Simulation summary

Within r2SCAN+rVV10, Cr1 F1 Se3 Zr1 (P-3m1) is found to have a volume of 21.5 Å³ per atom.